Simulation summary

bilayer of HfSSe (S-Hf-Se from the bottom) on HfSSe (Se-Hf-S from the bottom) in AcB CaB stacking, sites lettered from the bottom, anions in capitals
functional: optB86b-vdW
remark: not checked against measurements; sensitive to the choice of valence shells
vdW gap d_vdW (atomic plane to atomic plane): 3.030 Å